DFT results

crystal  case  functional  remark  result
trivalent Si (bonded to one Ge, one O and one Si) with added S near the interface of the HfO2/SiO2 gate dielectric with strained Si0.75Ge0.25(001) lattice-matched to Si  0.6 Å into the Si0.75Ge0.25 from interface 1, the upper (001) face of Si0.75Ge0.25 against SiO2  r²SCAN  one site in one model; a metastable level in HSE06; a lower structure may be missing; the same calculation in HSE06 missed its lab check  Fermi level position above the Si0.75Ge0.25 VBM where the stable charge state changes between 0 and -1 0.10 eV
a Si vacancy near the interface of pseudomorphic Si0.75Ge0.25 on Si(001)  0.7 Å into the Si0.75Ge0.25 from interface 1, at a site bonded to 1 Ge + 3 Si  r²SCAN  one site in one model; one charge is only metastable; the same calculation in HSE06 missed its lab check  Fermi level position above the Si0.75Ge0.25 VBM where the stable charge state changes between +2 and +1 -0.26 eV; Fermi level position above the Si0.75Ge0.25 VBM where the stable charge state changes between +1 and 0 -0.21 eV
Ge vacancy near the interface of SiO2 on relaxed Si0.75Ge0.25(001)  7.9 Å into the Si0.75Ge0.25 from interface 1, at a site bonded to 1 Ge + 3 Si  TASK  one site in one model; the same calculation in HSE06 missed its lab check  Fermi level position above the Si0.75Ge0.25 VBM where the stable charge state changes between 0 and -1 0.23 eV